At the DFT-r2SCAN level, Ag2Hg2SiTeS4 in P21 shows a heat of formation of -0.3 eV atom⁻¹. At the the study of a defect (r2SCAN, against HSE06's band edges, with one trapped carrier's self-interaction removed) level, a copper-for-zinc substitution (CuZn) in Ga1 P1 S1 Zn1 in Pmn2$_1$ shows a ΔH$_f$ of the defect at E$_F$ = E$_{VBM}$ + E$_g$/2 in its most favorable growth limit of -0.13 eV. At the HSE06+D3 level, WO(PO4)F in P-1 shows a calculated minimum direct band gap of 4.83 eV, a calculated E$_g$^SOC of 4.74 eV, a mass density of 5.04 g/cm^3 and a signed distance to the hull of all other phases (positive above) of -2 meV atom⁻¹. According to DFT-r2SCAN, As6 K1 Te2 Th3 Y4 in P6$_3$/mmc has a mass density of 6.65 g/cm^3, a signed distance to the hull of all other phases (positive above) of 26 meV atom⁻¹, a cohesive energy of 5.24 eV atom⁻¹ and a DOS at E$_F$ of 0.33 per eV per atom. According to r2SCAN+rVV10, averaged at 300 K, Mg10ZnO10(OH)F in R3m has an average hole effective mass of 3.11 m₀. According to r2SCANh, W3PoTe12O48 in P1 has a calculated E$_g$^SOC of 2.72 eV, a mass density of 6.78 g/cm^3 and a signed distance to the hull of all other phases (positive above) of 36 meV atom⁻¹. According to DFT-r2SCAN, the (012) surface of Zr2Fe3Ni in P1 has a specific surface energy of 2.3 J m-2. At the DFT-r2SCAN level, F1 O47 Sn16 Tc1 Zr7 in Cm shows a mean atomic volume of 12 A^3/atom.